Calculated properties

When a Zn atom (bonded to 4 O; 3.36 Å from the defect) at an O vacancy (charge +2; the missing O was bonded to 4 Zn; nearest metals Zn at 2.0 Å, Zn at 2.4 Å, Zn at 2.4 Å, Zn at 2.5 Å and Zn at 3.2 Å) in amorphous InZnO_x (In/Zn = 1/5) is calculated with r²SCAN (remark: not checked against measurements; a learned potential made the glass; includes a lasting rearrangement of the glass; without the cell's charged background, about 0.2 eV higher per unit of positive charge; with the core hole its sign may differ), the initial-state Zn 1s core-level binding energy shift relative to the Zn average in the defect-free film is -0.07 eV and the change in the atom's initial-state Zn 1s binding energy on introducing the defect is 0.01 eV.
We ran HSE06-D3(BJ)//r2SCAN+rVV10 on an inhibitor layer of aniline (bound by aniline + OH* → C6H6N* + H2O) on hydroxyl-covered hexagonal La2O3(0001) (OH coverage 10.0 nm⁻²) (slab cell with a surface area of 1.20 nm²) (remark: r2SCAN+rVV10 missed its lab check on layers' densities and losses; sensitive to the site; the full layer is unfavourable at 200 °C and 100 Pa; the slab has a lower form) and found that its saturation coverage, until sites run out or further molecules gain over 0.6 eV less than the first is 3.3 molecules per nm².
When cyclic CH2CH2CH2CH2CH2CH2CH2CH2 adsorbed on the Ir(211) surface is calculated with rev-vdW-DF2 (remark: this method missed its lab check on binding energies), the G_ads (harmonic), 10 Pa, 200 °C is 0.22 eV, the G_ads (harmonic), 10 Pa, 300 °C is 0.48 eV and the G_ads (harmonic), 10 Pa, 400 °C is 0.74 eV.
When cyclic C(CHCH2)CHCH(O)CHCHCH adsorbed on the Mo(111) surface is calculated with rev-vdW-DF2, the net atoms-in-molecules (AIM) charge of the adsorbate is -2.01 e, the ΔWF on adsorption, 1.2 nm² per adsorbate is -0.45 eV and the ω_max of the adsorbate (harmonic) is 3043 cm^-1.
When an O atom (bonded to 1 In, 1 Ga and 1 Zn; 2.68 Å from the defect) at an O vacancy holding one H (charge +1; as H on metal; the missing O was bonded to 3 In and 1 Zn; nearest metals Zn at 1.8 Å, In at 2.2 Å, In at 2.4 Å, In at 2.6 Å and In at 3.2 Å) in amorphous In-Ga-Zn oxide (In:Ga:Zn = 2:1:2) is calculated with HSE06 on r2SCAN geometries (remark: such values missed their lab check; a learned potential made the glass), the ¹⁷O quadrupolar coupling constant C_Q is 5.17 MHz.
When Hf0.5Zr0.5O2:Ca (Pca2₁, 3.12% cation-site substitution, 1.56% of O sites vacant for charge balance) (film orientation (001), 0% biaxial strain, Zr16Hf15CaO63 simulation cell, one quasi-random structure) is calculated with r²SCAN (remark: not checked against measurements), the theoretical band gap (counting any defect levels) is 4.0 eV.
When a C atom (bonded to 2 N and C) of gaseous N,N'-diisopropylacetamidine (HiPr-amd) (isolated molecule) is calculated with PBEsol ΔSCF on r2SCAN+rVV10 geometries, the C 1s XPS binding energy on the vacuum scale with single-line experimental calibration is 291.88 eV and the C 1s XPS peak shift in binding energy, referenced to C with 4 bonded H neighbours in CH4 vapour is 1.04 eV.
We ran HSE on Sb substituting for P in free-standing puckered monolayer black phosphorus and found that its favoured charge state q for EF in the middle of the gap is 0.00 e and its only thermodynamically stable charge state is 0.00 e.
We ran r2SCAN-D4//ωB97X-D3(BJ) on gaseous In(MeCp) (name: (methylcyclopentadienyl)indium) (remark: not checked against measurements; a structure keeps a stray imaginary mode) and found that its adiabatic IP is 7.46 eV.
We ran r2SCAN+rVV10 with spin–orbit coupling on an adatom of W on the S face on free-standing monolayer WSSe (Janus 2H) (remark: the same atoms are lower as another defect; such values missed their lab check) and found that its double acceptor level (−/2−) above Ev is 2.13 eV, its double acceptor level (−/2−) below Ec is -0.55 eV and its (-1/-2) charge transition level relative to the vacuum level is -3.30 eV.
We ran ωB97X-D3(BJ) on the gas-phase reaction WCl5 + Si(O)(OSiH3)2 → W(OSiCl(OSiH3)2)Cl4 (second reactant: a molecular model of a silanone, which is an Si=O; surface modeled: silica) and found that its q(W) (Hirshfeld, product) is 0.61 e and its net atomic charge on the product's reaction-site Si from Hirshfeld population analysis is 0.56 e.
We ran HSE on the C interstitial at SiO2/4H-SiC interfaces on the two polar faces (0.9 Å into the amorphous SiO2 from interface 1, the Si face, (0001), of 4H-SiC against SiO2, bonded to 1 C + 1 O + 1 Si at charge +2, bonded to 1 C + 2 Si at charge -2) (remark: one site in one model; the defect moves or rebonds away from this site; this method missed its lab check; includes rebonding) and found that its optical transition level for charge +1 → 0 above EV of 4H-SiC is 2.34 eV, its E_relax after vertical transition (+1 → 0) is 0.73 eV and its ΔQ between the relaxed geometries of charge states +1 and 0 is 8.6 amu^½ Å.